Calculated properties

* Cu2Ru3O8 in C2/m: r2SCAN second-order elastic constant C$_{11}$ 172 GPa, second-order elastic constant C$_{12}$ 83.6 GPa, second-order elastic constant C$_{13}$ 131 GPa, second-order elastic constant C$_{22}$ 369 GPa, second-order elastic constant C$_{23}$ 113 GPa, second-order elastic constant C$_{33}$ 292 GPa
* monoclinic Cd(SeH)Br in No. 12: r2SCAN+rVV10 (remark: elastically unstable) second-order elastic constant C$_{44}$ 3.3 GPa, second-order elastic constant C$_{55}$ 7.3 GPa, second-order elastic constant C$_{66}$ -2.3 GPa, second-order elastic constant C$_{15}$ -2.9 GPa, second-order elastic constant C$_{25}$ -1.3 GPa, second-order elastic constant C$_{35}$ -4.1 GPa
* monoclinic Mg$_{16}$MnAl$_{12}$ in No. 8: r2SCAN second-order elastic constant C$_{44}$ 40.1 GPa, second-order elastic constant C$_{55}$ 26.4 GPa, second-order elastic constant C$_{66}$ 23.6 GPa, second-order elastic constant C$_{15}$ 0.1 GPa, second-order elastic constant C$_{25}$ -0.3 GPa, second-order elastic constant C$_{35}$ 1.9 GPa
* BaSr2TeO6 in P21/c: r2SCAN second-order elastic constant C$_{11}$ 163 GPa, second-order elastic constant C$_{12}$ 85.0 GPa, second-order elastic constant C$_{13}$ 65.3 GPa, second-order elastic constant C$_{22}$ 178 GPa, second-order elastic constant C$_{23}$ 52.0 GPa, second-order elastic constant C$_{33}$ 149 GPa
* monoclinic C$_{8}$H$_{18}$N$_{2}$NiP$_{2}$S$_{2}$ in No. 14: r2SCAN+rVV10 second-order elastic constant C$_{44}$ 5.0 GPa, second-order elastic constant C$_{55}$ 4.6 GPa, second-order elastic constant C$_{66}$ 9.4 GPa, second-order elastic constant C$_{15}$ 0.3 GPa, second-order elastic constant C$_{25}$ -2.7 GPa, second-order elastic constant C$_{35}$ -2.0 GPa
* orthorhombic Co$_{2}$SnP in No. 59: r2SCAN second-order elastic constant C$_{11}$ 274 GPa, second-order elastic constant C$_{12}$ 134 GPa, second-order elastic constant C$_{13}$ 115 GPa, second-order elastic constant C$_{22}$ 286 GPa, second-order elastic constant C$_{23}$ 95.0 GPa, second-order elastic constant C$_{33}$ 240 GPa
* TaNbNiRh in P4mm: r2SCAN second-order elastic constant C$_{11}$ 280 GPa, second-order elastic constant C$_{12}$ 214 GPa, second-order elastic constant C$_{13}$ 173 GPa, second-order elastic constant C$_{33}$ 317 GPa, second-order elastic constant C$_{44}$ 100 GPa, second-order elastic constant C$_{66}$ 114 GPa
* monoclinic Sr$_{2}$Zn$_{3}$Ga$_{2}$ in No. 12: r2SCAN second-order elastic constant C$_{44}$ 27.0 GPa, second-order elastic constant C$_{55}$ 10.5 GPa, second-order elastic constant C$_{66}$ 27.7 GPa, second-order elastic constant C$_{15}$ -7.2 GPa, second-order elastic constant C$_{25}$ 7.8 GPa, second-order elastic constant C$_{35}$ -10.1 GPa